Simulation summary

Compound	Space group	System	Method	Result
PdPt3Si4	Pm	[001], [100] shear strain component = +3.6%	PBEsol	electronic DOS in a window of about ±0.2 eV centered on the Fermi energy 0.235 states/eV per atom; energy difference ΔE with respect to the unstrained lattice 6.030 meV per atom; tangential stress 3.608 GPa
Ce2AsO2	I4/mmm	-	SevenNet-0 (machine-learned potential)	volume per atom 19 Å³/atom